Calculated properties

Compound & Symmetry & Method & Result \\
\hline
AgTl2AsCl6 & I4/m & r2SCAN+rVV10 & electron density of states mass 1.3 m_e; effective density of conduction states at 300 K 3.5e+19 per cm³; distance to the next conduction band 1.50 eV; hole mass 0.51 m_e; hole density of states mass 0.99 m_e; effective density of valence states at 300 K 2.5e+19 per cm³ \\
C15H14BrNO3 & P-1 & r2SCAN+rVV10 & electron density of states mass 7.8 m_e; effective density of conduction states at 300 K 5.4e+20 per cm³; distance to the next conduction band 0.20 eV; hole mass 14 m_e; hole density of states mass 11 m_e; effective density of valence states at 300 K 8.9e+20 per cm³ \\
CuP3O9 & P2_12_12_1 & DFT-r2SCAN & electron density of states mass 3.3 m_e; effective density of conduction states at 300 K 1.5e+20 per cm³; distance to the next conduction band of its spin 0.00 eV; hole mass 13 m_e; hole density of states mass 9.2 m_e; effective density of valence states at 300 K 7e+20 per cm³ \\
BeAl2B28 & P1 & DFT-r2SCAN & electron density of states mass 1.4 m_e; effective density of conduction states at 300 K 4e+19 per cm³; distance to the next conduction band 0.41 eV; hole mass 0.80 m_e; hole density of states mass 1.1 m_e; effective density of valence states at 300 K 2.8e+19 per cm³ \\
Bi3LaSe6 & P2_1/m & r2SCAN+rVV10 & electron density of states mass 1.1 m_e; effective density of conduction states at 300 K 3.1e+19 per cm³; distance to the next conduction band 0.13 eV; hole mass 1.1 m_e; hole density of states mass 1.4 m_e; effective density of valence states at 300 K 4.1e+19 per cm³ \\
Pb(BF4)2 & C2/m & DFT-r2SCAN & electron density of states mass 1.1 m_e; effective density of conduction states at 300 K 2.9e+19 per cm³; distance to the next conduction band 1.47 eV; hole mass 4.5 m_e; hole density of states mass 9.4 m_e; effective density of valence states at 300 K 7.3e+20 per cm³ \\
HfRaTeO6 & P-31c & DFT-r2SCAN & electron density of states mass 0.63 m_e; effective density of conduction states at 300 K 1.2e+19 per cm³; distance to the next conduction band 0.13 eV; hole mass 2.2 m_e; hole density of states mass 2.1 m_e; effective density of valence states at 300 K 7.7e+19 per cm³ \\
C4H12N2O13Sr2 & P-1 & r2SCAN+rVV10 & electron density of states mass 9.5 m_e; effective density of conduction states at 300 K 7.4e+20 per cm³; distance to the next conduction band 0.05 eV; hole mass 9.6 m_e; hole density of states mass 14 m_e; effective density of valence states at 300 K 1.3e+21 per cm³ \\
InAsO4 & Cmcm & DFT-r2SCAN & electron density of states mass 0.31 m_e; effective density of conduction states at 300 K 4.3e+18 per cm³; distance to the next conduction band 3.13 eV; hole mass 1.9 m_e; hole density of states mass 2.2 m_e; effective density of valence states at 300 K 8.5e+19 per cm³ \\
LaTiNbO6 & P-31c & DFT-r2SCAN & electron density of states mass 13 m_e; effective density of conduction states at 300 K 1.2e+21 per cm³; distance to the next conduction band 0.00 eV; hole mass 1.8 m_e; hole density of states mass 3.1 m_e; effective density of valence states at 300 K 1.4e+20 per cm³ \\
Cs2MgPuBr6 & Fm-3m & r2SCAN+rVV10 & electron density of states mass 0.17 m_e; effective density of conduction states at 300 K 1.7e+18 per cm³; distance to the next conduction band of its spin 0.40 eV; distance to the conduction bottom of the other spin 0.31 eV; hole mass 26 m_e; hole density of states mass 12 m_e \\
AgNa2F6 & P2_1/c & DFT-r2SCAN & electron density of states mass 21 m_e; effective density of conduction states at 300 K 2.4e+21 per cm³; distance to the next conduction band of its spin 0.00 eV; hole density of states mass 25 m_e; effective density of valence states at 300 K 3.2e+21 per cm³; distance to the next valence band of its spin 0.00 eV \\